Calculated properties

As2Nb3P2Ta (C2, monoclinic), neutral vacancy on the arsenic sublattice (VAs) (site 1 of 2), 32-atom cell, from the pure elements by rev-vdW-DF2 (remark: doubtful: it includes the strain energy of another functional's geometry) → E_f 3.93 eV